Computed values

With MACE-MPA-0 (machine-learned potential), we obtain for monoclinic BaPbIn₄O₈ (P2/m) a volume of 17 Å³/atom.